gaseous GeCl(OH)2, name: chlorodihydroxogermanium by binary-encounter-Bethe (BEB) theory on Hartree-Fock orbitals with an ωB97M-V threshold (remark: not checked against measurements) → total electron-impact ionization cross section at 10 eV 0.0633 Å², total electron-impact ionization cross section at 12 eV 0.235 Å², total electron-impact ionization cross section at 15 eV 0.906 Å², total electron-impact ionization cross section at 20 eV 2.82 Å², total electron-impact ionization cross section at 30 eV 5.79 Å², total electron-impact ionization cross section at 50 eV 8.42 Å²
orthorhombic intermetallic Ca2Hg (space group Pnma), at the r2SCAN equilibrium geometry, lattice constants ordered b < a < c by HSE06 → Sharvin conductance per unit area through the (001) plane 0.268 ×10¹⁵ S/m², Sharvin conductance per unit area through the (100) plane 0.294 ×10¹⁵ S/m², Sharvin conductance per unit area through the (010) plane 0.444 ×10¹⁵ S/m², Sharvin conductance per unit area through the (110) plane 0.417 ×10¹⁵ S/m², Sharvin conductance per unit area through the (101) plane 0.290 ×10¹⁵ S/m², Sharvin conductance per unit area through the (011) plane 0.420 ×10¹⁵ S/m²
*TaBr5 + *SiH3 → *TaBr4 + *SiH3Br on Si-terminated TaSi2(10-12) by harmonic transition-state theory on rev-vdW-DF2 (remark: this method missed its lab check on barriers; a lower path, on which other bonds change too, may exist; the barrier may be far too high, as the path may not begin at the reactant's lowest pose; only an estimate, as no saddle converged) → base-10 logarithm of the per-site forward rate constant in s⁻¹ at 200 °C and unit coverages -2.9, base-10 logarithm of the per-site forward rate constant in s⁻¹ at 300 °C and unit coverages -0.1, base-10 logarithm of the per-site forward rate constant in s⁻¹ at 400 °C and unit coverages 1.9, base-10 logarithm of the per-site reverse rate constant in s⁻¹ at 300 °C and unit coverages 1.7
polar Pca2_1 Hf0.5Zr0.5O2(001) slab between the (110) faces of two molybdenum electrodes shorted together, film: ordered alloy of 8 cation planes, electrodes: bcc Mo strained to the film, interfaces: abrupt, single domain, P reference: cubic fluorite, added H at top interface: 1/2 per outermost cation, P direction: toward top interface by PBEsol with a finer k-mesh on r²SCAN+rVV10 geometries (remark: the same calculation in HSE06 missed its lab check) → E_C − E_F at the interface that the polarisation points away from 1.47 eV, electron SBH at the interface on the head side of the polarization vector 1.57 eV, Φ_p (P pointing away from the interface) 2.57 eV, hole SBH at the interface on the head side of the polarization vector 2.47 eV
oxidation of the Ge–Si bond in the SiGe cluster model GeH2(SiH3)-SiH3 by HO2⁻ in water, no further explicit waters, etchant at 1 mol/L, an alternative to the lowest path found, multistep oxidation by LC-ωPBE-D3(BJ)/SMD//B3LYP-D4 (remark: this method missed its lab check; rough, as a constrained structure stands in for a saddle; with so few waters the separated reactants lie too high, so the etchant seems too reactive; ωB97M-V's barriers for Ge and SiGe are far above those from measured etch rates) → Gibbs energy of activation at 25 °C taken as the largest increase from the reactants or any preceding minimum 58.5 kJ/mol
clean (111) surface of copper, reaction Ru(chd)(CO)3 → RuC8H7O2* + H* + CO* (in which further bonds part too; Ru(chd)(CO)3 = tricarbonyl(1,3-cyclohexadiene)ruthenium), cell footprint 0.88 nm², gas pressure set to 10 Pa by transition-state theory on r²SCAN+rVV10 (remark: this method missed its lab check on sticking probabilities; a lower, reacted state exists; with estimated vibrations) → Arrhenius activation energy at 250 °C, relative to the adsorbed state 1.09 eV, log10 of the forward prefactor in s⁻¹ at 250 °C, with the adsorbed state as the initial state 14.4, log10 of the first-order rate constant for reaction of the adsorbed species, in s⁻¹, at 250 °C 4.0, log10 of the reaction probability per surface collision at 250 °C -3.8
two-step thermal ALD of Ir on the Ir(111) substrate (A: Ir(Me-amd)(CO)2, B: SiH(CH3)3), doses: 10 Pa for 2 s then 100 Pa for 10 s, with 5 s purges, Me-amd: N,N'-dimethylacetamidinate by a mean-field microkinetic model on optB88-vdW//rev-vdW-DF2 (worse than guessing on published processes) (remark: this model missed its lab check; the model has no sink for the precursor's carbon, so any that stays limits growth; unlimited, CVD-like growth from an endless supply of gas, with solid C favoured) → net Ir loading per cycle at T = 300 °C 22 atoms/nm², net Ir loading per cycle at T = 400 °C 400 atoms/nm²
cubic CoSi (cobalt monosilicide) (space group P213), isolated [111] nanowire with a diameter of 0.42 nm, made, wire stoichiometry Co5Si5, 10 atoms in the 1D unit cell by PBEsol on rescaled r²SCAN geometries (remark: not checked against measurements; partly reconstructed from the ideal cut) → per-atom excess energy E_exc vs. bulk (0 K) 1.764 eV per atom, excess energy normalized by the nominal surface area at 0 K 2.82 J/m2
clean (110) surface of tungsten, reaction Hf(NMe2)4 → C8H23HfN4* + H* (by C-H scission; Hf(NMe2)4 = tetrakis(dimethylamido)hafnium) at a full inhibitor layer of (dimethylamino)trimethylsilane (bound by SiMe3(NMe2) → SiC5H14N* + ½ H2; 2.0 per nm²), less one molecule per cell,, lateral cell area: 1.48 nm² by r²SCAN+rVV10 (remark: not checked against measurements; an unconfirmed saddle) → apparent barrier (transition state vs. separated reactants) -2.00 eV, reaction barrier from the adsorbed state 0.35 eV, change in transition-state energy due to the inhibitor (inhibited − uninhibited, most favorable site on each) 1.62 eV
gas-phase reaction vtms → Si(CH2)(CH3)(CHCH2) + CH4, vtms: vinyltrimethylsilane, SiC5H12 by RPBE//PBE0-D3(BJ) (remark: not checked against measurements) → molar enthalpy of reaction at 298 K 164.6 kJ/mol
gas-phase addition reaction of MoO2I2 with NH3 giving Mo(NH2O)(OH)I2 by r²SCAN-D4 on a saddle from the learned potential OrbMol-v2 (remark: not checked against measurements; DFT didn't confirm this saddle) → electronic energy of the singlet transition state relative to the separated reactants 341.7 kJ/mol
Si(111), with one H on each top Si atom, ordered monolayer of the alkene C14H12 (Si-H* + R-CH=CH2 → Si-CH2CH2R*, R = biphenyl-4-yl), 3.91 molecules per nm², 2 per cell by rev-vdW-DF2 → mean number of adsorbate–substrate bonds 1 per molecule, avg. bond length, adsorbate C to substrate Si 1.91 Å
a-InGaZnO4 (cooling rate 3 K/ps), O atom (bonded to 1 In, 1 Ga and 2 Zn; 2.78 Å from the defect) at an O vacancy (charge +2; the missing O was bonded to 2 Ga and 1 Zn; nearest metals Ga at 1.9 Å, Ga at 2.0 Å, Zn at 2.7 Å, Zn at 2.8 Å and Zn at 3.2 Å) by LAK on r²SCAN geometries (remark: such values missed their lab check; a learned potential made the glass; the sign means little, as η is near 1) → ¹⁷O quadrupole coupling constant (C_Q) -2.62 MHz
aqueous cleavage of the Si-O bond of Si(OH)-O at a corner of the prism Si6O9, on the edge between its two triangles, whose other corners bear H (a cluster model of SiO2) by acid hydrolysis with H3O⁺, 3 additional explicit waters, etchant concentration 1 mol/L, associative mechanism, alternative to the lowest-energy path located by ωB97M-V/SMD//B3LYP-D4 (remark: this method missed its lab check; probably too high, as the hydronium must stay beside the bond) → Gibbs energy of activation at 25 °C taken as the largest increase from the reactants or any preceding minimum 106.9 kJ/mol
o-hafnium(IV) oxide (space group Pca21), substitutional palladium impurity at the hafnium site (PdHf) by r²SCAN with HSE06 band edges (remark: a charge may not be stable; the carriers may be the host's own) → maximum stable charge state, q_max 2 e
β-Si3N4(0001) with 6.0 × 10¹⁴ cm⁻² OH and 6.0 × 10¹⁴ cm⁻² NH, reaction N-H* + Hf(NMe2)4 → N-Hf(NMe2)3* + HNMe2 (Hf(NMe2)4 = tetrakis(dimethylamido)hafnium) at a full inhibitor layer of bis(dimethylamino)dimethylsilane (bound by SiMe2(NMe2)2 + H* → SiC4H12N* + C2H7N; 2.0 per nm²), lateral cell area: 1.50 nm² by rev-vdW-DF2//r²SCAN+rVV10 (remark: not checked against measurements; a surface atom is drawn up, over an unknown barrier; from a constrained structure, not a true saddle; other bonds change too; the slab has a lower form) → apparent barrier (transition state vs. separated reactants) 4.57 eV, reaction barrier from the adsorbed state 5.12 eV, change in transition-state energy due to the inhibitor (inhibited − uninhibited, most favorable site on each) 4.73 eV
amorphous 1:2:1 indium-gallium-zinc oxide, O atom (neighbours Ga at 1.86 Å (which has 5 O), Zn at 1.88 Å (4 O), In at 2.20 Å (5 O); 3.08 Å from the defect) at an O vacancy (charge 0; the missing O was bonded to 3 In; nearest metals In at 1.8 Å, In at 2.0 Å, In at 2.6 Å, Ga at 3.4 Å and Ga at 4.0 Å), 1 eV smearing, energy calibration from the experimental ZnO peak position by r²SCAN with a full core hole (remark: not checked against measurements; a learned potential made the glass; includes a lasting rearrangement of the glass) → O K-edge XANES peak height (absolute cross section, peak 1 of 5) 0.84 Mb, σ_abs at O K-edge peak 2 of 5 0.84 Mb, σ_abs at the 3rd of 5 O K-edge peaks 0.74 Mb, maximum cross-section of the 4th of 5 peaks in the O K-edge absorption spectrum 0.61 Mb, maximum cross-section of the 5th of 5 peaks in the O K-edge absorption spectrum 0.57 Mb
gaseous PS2, name: phosphorus disulfide by binary-encounter-Bethe (BEB) theory on Hartree-Fock orbitals with an ωB97M-V threshold (remark: not checked against measurements; its ionization threshold is unsure) → total electron-impact ionization cross section at 10 eV 0.0772 Å², total electron-impact ionization cross section at 12 eV 0.762 Å², total electron-impact ionization cross section at 15 eV 2.31 Å², total electron-impact ionization cross section at 20 eV 4.91 Å², total electron-impact ionization cross section at 30 eV 8.03 Å², total electron-impact ionization cross section at 50 eV 10.1 Å²
Sb-substituted 4H-SiC (P63mc, dopant concentration 7.6×10²⁰ cm⁻³, 1.56% of Si positions), r2SCAN cell dimensions of the dopant-free crystal, periodic neutral dopants, h site 4-fold coordinated by C, local point group 3m, spin-orbit effects excluded by HSE06 on r²SCAN geometries (remark: this method missed its lab check; another form is close in energy, and other methods may prefer it) → calculated change in the gap between the host-like VBM and CBM on doping -0.047 eV
gaseous Zn(CH2tBu)Cl⁻, doublet, anion of: chloro(neopentyl)zinc by ωB97X-D3(BJ) → Hirshfeld atomic charge of Zn -0.02 e, Hirshfeld charge on the neopentyl ligand -0.48 e, Hirshfeld atomic charge of Cl -0.50 e, Hirshfeld atomic spin population of zinc 0.77, Hirshfeld spin population on the neopentyl ligand 0.16, Hirshfeld atomic spin population of chlorine 0.07
surface-fluorinated wurtzite ZnO(10-10), θ(F) = 11.9 nm⁻², ligand transfer F* + AlH(CH3)2 → H* + AlF(CH3)2, which hands H to a top Zn atom (originally bonded to 4 F and 1 O), lateral cell area of 1.34 nm² by transition-state theory on HSE06-D3(BJ)//r²SCAN+rVV10 (remark: r2SCAN+rVV10 missed its lab check on barriers; a lower path may exist; the products lie above the transition state; the surface is metastable, as it has a lower form) → log10(k/s⁻¹) from the adsorbed state at 150 °C 7.0, log10(k/s⁻¹) from the adsorbed state at 250 °C 8.2, log10(k/s⁻¹) from the adsorbed state at 350 °C 9.1
clean (001) surface of C54-phase TiSi2 compared with an amorphous SiO2 surface bearing 4.1 OH/nm², initial uptake of MoCl5 after the inhibitor butanethiol (100 Pa; a layer with a one-molecule gap in each cell wherever it stays), precursor partial pressure 10 Pa by transition-state theory on rev-vdW-DF2//r²SCAN+rVV10 (no better than guessing on published processes) (remark: this method missed its lab check on sticking probabilities; first steps on ideal surfaces, not a film's selectivity; one patch of a glass that a learned potential made; the limits are for a further step that takes 1 s or no time; the slab has a lower form; this approach missed its lab check on selectivity; uptake on SiO2 may be too low; uptake on TiSi2(001) is rough) → lower-bound log₁₀ uptake-rate ratio, TiSi2(001)/SiO2, at 250 °C -10.7, lower-bound log₁₀ uptake-rate ratio, TiSi2(001)/SiO2, at 400 °C -11.2, lower-bound log₁₀ uptake-rate ratio, TiSi2(001)/SiO2, at 550 °C -11.6, upper end of the estimated range of log10 of the TiSi2(001)-to-SiO2 uptake rate ratio at 250 °C 2.0, upper end of the estimated range of log10 of the TiSi2(001)-to-SiO2 uptake rate ratio at 400 °C 2.2, upper end of the estimated range of log10 of the TiSi2(001)-to-SiO2 uptake rate ratio at 550 °C 2.7
amorphous SiO2 with 4.1 OH per nm², etch step (*O)3SiF + HF(g) → (*O)2SiF2 + *OH (HF breaking the Si-O back bond, with a neighbouring group of the surface as the proton's relay), at a site where one Si atom starts bonded to F at 1.58, O at 1.60, O at 1.61, O at 1.63 Å, 1.45 nm² cell by RPBE//r²SCAN+rVV10 (remark: r2SCAN+rVV10 missed its lab check on barriers; one patch of a glass that a learned potential made; one site of one small amorphous model; the reference surface relaxed to a lower form; the surface is metastable, as it has a lower form) → energy barrier from the adsorbed state 0.97 eV, energy of the transition state relative to the isolated reactants 0.80 eV, reverse activation barrier, E_a,rev 2.17 eV
orthorhombic PtSi (platinum monosilicide) (space group Pnma), off-center substitutional O at the Si site by r2SCAN (remark: not checked against measurements; the crystal distorts easily, so it may depend on the cell; may depend on the cell's size) → formation energy relative to the most stable O site in the extreme Pt-rich limit, where a native defect has zero formation energy 1.88 eV, formation energy relative to the most stable O site in the extreme Si-rich limit, where a native defect has zero formation energy 2.99 eV, formation energy relative to the most stable O site, at the midpoint of the chemical potential range 2.44 eV